Simulation summary

MgZnSe2 [P-4m2], Ni on Mg's site, an ordered alloy | DD-RSH-CAM (remark: this charge state isn't settled) | d_min(Ni–Se), q = +1: 2.45 Å | displacement of Ni from the lattice site in charge state +1: 0.02 Å | d_min(Ni–Se), q = 0: 2.48 Å | displacement of Ni from the lattice site in charge state 0: 0.09 Å